First-principles data

Compound & Symmetry & Theory & Net magnetic moment [μB/atom] \\
\hline
SrLa3Sb2 & P4/nmm & PBE & 0.0 \\